{"compound": "Al", "space_group": "Fm-3m", "system": "under negative hydrostatic pressure", "method": "DFT-r2SCAN", "minimum Al–Al distance at maximum stress among atoms that are neighbors in the unstrained crystal [Å]": 3.16, "longest Al–Al bond length at peak stress (bonds as defined in the unstrained crystal) [Å]": 3.16}